hydroxylated m-HfO2(-111) slab, 2.3 OH nm⁻² terminal and 2.3 OH nm⁻² bridging, recoil ejection of Hf from the surface, kick along the outward normal to the Hf atom, which has 6 Hf-O bonds to the surface and lies 2.28 Å below the highest atom, 1.31 nm² cell at 0 K, one trajectory after a recoil of 22.24 eV, the departing fragment being the kicked atoms with any ligands that hung on them, less any that have broken away by r²SCAN molecular dynamics (remark: may be off, as the trajectory didn't conserve energy well) → rise of the departing fragment at 11.8 fs 0.57 angstrom, rise of the departing fragment at 22.3 fs 1.03 angstrom, rise of the departing fragment at 34.3 fs 1.51 angstrom, rise of the departing fragment at 49.3 fs 2.02 angstrom, rise of the departing fragment at 65.8 fs 2.52 angstrom, rise of the departing fragment at 85.3 fs 3.02 angstrom